{"formula": "CaAl2ZrO6", "sg": "#155", "xc": "r2SCAN+rVV10", "heat of formation [eV per atom]": -3.42}
{"formula": "Mg2BeS2Te", "sg": "#36", "xc": "PET-OMat-S (machine-learned potential)", "heat of formation [eV per atom]": -1.06}
{"formula": "Lu3C2", "sg": "#164", "xc": "PET-MAD-S 1.6 (machine-learned potential)", "heat of formation [eV per atom]": -0.55}
{"formula": "ordered Ga0.875Al0.125S", "sg": "#156", "xc": "r2SCAN+D3(BJ)", "heat of formation [eV per atom]": -0.87}
{"formula": "IrCo6Ni5", "sg": "Cmmm", "xc": "hybrid DFT (HSE06)", "remark": "doubtful: it includes the strain energy of another functional's geometry", "heat of formation [eV per atom]": -0.10}
{"formula": "Ti2Pd4Ni2B", "sg": "#139", "xc": "hybrid DFT (HSE06)", "remark": "doubtful", "heat of formation [eV per atom]": -0.45}
{"formula": "Ti3Mo2Ru5", "sg": "P4/mmm", "xc": "MACE-MPA-0 (machine-learned potential)", "heat of formation [eV per atom]": -0.37}
{"formula": "Sr8Ir4CoPt3", "sg": "R3m", "xc": "DFT (r2SCAN)", "heat of formation [eV per atom]": -0.47}
{"formula": "In4AlN3Sb2", "sg": "#8", "xc": "DFT (PBEsol)", "heat of formation [eV per atom]": -0.05}
{"formula": "Ni5Cu", "sg": "#187", "xc": "GAM", "remark": "doubtful: it includes the strain energy of another functional's geometry", "heat of formation [eV per atom]": 0.05}
{"formula": "MgZrPd2", "sg": "#225", "xc": "LAK", "heat of formation [eV per atom]": -0.61}
{"formula": "NiPd5In4", "sg": "#12", "xc": "optB88-vdW", "remark": "doubtful: it includes the strain energy of another functional's geometry", "heat of formation [eV per atom]": -0.27}
{"formula": "CsRb2ReO4", "sg": "#121", "xc": "DFT (r2SCAN)", "heat of formation [eV per atom]": -1.81}
{"formula": "ordered NiBr0.5Cl1.5", "sg": "#1", "case": "P1 ordering, 36% unlike pairs", "xc": "DFT-LDA", "remark": "doubtful: it includes the strain energy of another functional's geometry", "heat of formation [eV per atom]": -0.60}
{"formula": "NaBrF6", "sg": "#166", "xc": "hybrid DFT (HSE06)", "heat of formation [eV per atom]": -1.29}
{"formula": "ThSeF2", "sg": "Pmmn", "xc": "DFT (PBEsol)", "heat of formation [eV per atom]": -3.24}
{"formula": "MnBSn", "sg": "#11", "xc": "RPA@r2SCAN", "heat of formation [eV per atom]": 0.21}
{"formula": "Ni3AuCu2", "sg": "#191", "xc": "PET-OMat-S (machine-learned potential)", "heat of formation [eV per atom]": 0.28}
{"formula": "CuPb4S2Te3", "sg": "I4mm", "xc": "PET-OMat-S (machine-learned potential)", "heat of formation [eV per atom]": -0.26}
{"formula": "Pt2NiAl3", "sg": "#123", "xc": "RPA@r2SCAN", "heat of formation [eV per atom]": -0.83}
{"formula": "Sc3CP", "sg": "#63", "xc": "r2SCAN+SOC", "heat of formation [eV per atom]": -1.08}
{"formula": "Al2Te3", "sg": "I41md", "xc": "hybrid DFT (HSE06)", "remark": "doubtful: it includes the strain energy of another functional's geometry", "heat of formation [eV per atom]": -0.57, "lab value": "Al2Te3 (phase not stated): formation enthalpy -78 kcal/mol (298 K, combustion microbomb calorimetry)"}
{"formula": "Y3Sc3P2As3Sb", "sg": "Cm", "xc": "hybrid DFT (HSE06)", "heat of formation [eV per atom]": -1.61}
{"formula": "Au2ClF3", "sg": "#5", "xc": "r2SCAN+SOC", "remark": "doubtful: it includes the strain energy of another functional's geometry", "heat of formation [eV per atom]": -0.80}
{"formula": "Co7Ga", "sg": "#139", "xc": "MACE-MPA-0 (machine-learned potential)", "heat of formation [eV per atom]": -0.04}
{"formula": "Nb2PdS4", "sg": "C2/m", "xc": "SOGGA", "heat of formation [eV per atom]": -0.98}
{"formula": "Sc2CI2", "sg": "#166", "case": "C2/m starting geometry", "xc": "r2SCAN+D3(BJ)", "heat of formation [eV per atom]": -1.28}
{"formula": "V2WCr2", "sg": "#166", "xc": "PET-OMat-S (machine-learned potential)", "heat of formation [eV per atom]": -0.03}
{"formula": "La2AsTe", "sg": "#194", "xc": "rev-vdW-DF2", "remark": "doubtful: it includes the strain energy of another functional's geometry", "heat of formation [eV per atom]": -1.63}
{"formula": "MgPd6Ga", "sg": "#123", "xc": "rev-vdW-DF2", "heat of formation [eV per atom]": -0.44}
{"formula": "Mg4Ag2Au4InPb", "sg": "#10", "xc": "DFT (PBEsol)", "heat of formation [eV per atom]": -0.35}
{"formula": "CuInSeS", "sg": "C2", "case": "P1 order with 50% unlike pairs", "xc": "mBEEF", "remark": "doubtful: it includes the strain energy of another functional's geometry", "heat of formation [eV per atom]": -0.44}